Simulation summary

Y2Pt2In in P4/mbm
functional: HLE17
computed band gap: 0.00 eV

Ca2Zn4AlGa3 in C222
functional: LDA
formation energy: -0.36 eV/atom

CsNa2Bi in R-3m
functional: HSE06
computed band gap: 0.38 eV

Y2NP in P4/nmm, at 2 GPa
functional: vdW-DF
volume: 20.4 Å³/atom

MnCoIn in I4mm
functional: PBEsol
remark: without LO-TO splitting
highest zone-center phonon: 248 cm-1

Ca2PbO3 in P-3m1
functional: LDA
elastic Debye temperature: 453.3 K

LaCu in P63/mmc
functional: optPBE-vdW
volume: 26.5 Å³/atom

β-KrF2 in P42/mnm, at 2 GPa
functional: r2SCAN+rVV10
volume: 17.6 Å³/atom